gaseous ScCp2Br, name: bromobis(cyclopentadienyl)scandium / r²SCAN-D4//ωB97X-D3(BJ) (remark: not checked against measurements) / ionization energy without geometry relaxation: 7.79 eV / adiabatic ionisation potential (AIP): 7.72 eV / electron affinity (vertical): 0.59 eV / AEA: 0.85 eV / vertical electron detachment energy of the anion: 0.85 eV
gaseous CrO2(OEt)2, name: diethoxodioxochromium / B2GP-PLYP-D3(BJ)//ωB97X-D3(BJ) (remark: not checked against measurements; the double hybrid and the other functionals disagree; spin-contaminated) / ionization energy without geometry relaxation: 13.33 eV / AEA: 1.15 eV / vertical electron detachment energy of the anion: 1.50 eV
gaseous IrCp(vtms)(CO), name: carbonyl(cyclopentadienyl)(vinyltrimethylsilane)iridium / B2GP-PLYP-D3(BJ)//ωB97X-D3(BJ) (remark: not checked against measurements) / ionization energy without geometry relaxation: 7.53 eV / adiabatic ionisation potential (AIP): 7.03 eV
gaseous Mo(CO)5(NMe3), name: pentacarbonyl(trimethylamine)molybdenum / PBE0-D3(BJ)//ωB97X-D3(BJ) (remark: not checked against measurements) / ionization energy without geometry relaxation: 7.67 eV / adiabatic ionisation potential (AIP): 7.44 eV / electron affinity (vertical): 0.39 eV / adiabatic EA (anion relaxes to weakly associated fragments): 0.89 eV / vertical detachment energy (VDE) of the anion as a loosely bound fragment complex: 2.15 eV
gaseous Hf(NMe2)3(NSi2H6), name: tris(dimethylamido)(disilylamido)hafnium / ωB97M-V//ωB97X-D3(BJ) (remark: not checked against measurements) / ionization energy without geometry relaxation: 7.96 eV / adiabatic ionization energy (AIE) including structural rearrangement of the cation: 7.17 eV
gaseous Pd(OH)(hfac), name: (hexafluoroacetylacetonato)(hydroxo)palladium / ωB97M-V//ωB97X-D3(BJ) (remark: not checked against measurements) / ionization energy without geometry relaxation: 9.51 eV / adiabatic ionisation potential (AIP): 9.31 eV / electron affinity (vertical): 2.20 eV / AEA: 2.90 eV / vertical electron detachment energy of the anion: 3.56 eV
gaseous SeCl(NHtBu), name: (tert-butylamido)chloroselenium / ωB97M-V//ωB97X-D3(BJ) (remark: not checked against measurements) / ionization energy without geometry relaxation: 8.68 eV / adiabatic EA (anion relaxes to weakly associated fragments): 1.86 eV
gaseous V(tBu)Cl3, name: (tert-butyl)trichlorovanadium / r²SCAN-D4//ωB97X-D3(BJ) (remark: not checked against measurements; this method's vertical and adiabatic electronic energies are in an impossible order, so at least one is poor) / ionization energy without geometry relaxation: 8.01 eV / adiabatic ionization energy (AIE) including structural rearrangement of the cation: 8.32 eV